Computed values

formula & space group & case & theory & surface energy [J/m²] \\
\hline
rock-salt PbTe & Fm-3m & (001) surface, 9.7 Å film & WC & 0.3 \\